First-principles data

When hafnium(IV) oxide (HfO₂) (P4₂/nmc) is calculated with DFT-LDA (remark: doubtful: it includes the strain energy of another functional's geometry), the energy relative to the fluorite structure is -17.73 meV/atom.
When rutile-type zirconium(IV) oxide (P4₂/mnm) is calculated with DFT (r2SCAN) (remark: doubtful: it includes the strain energy of another functional's geometry), the energy relative to the fluorite structure is 6.17 meV/atom.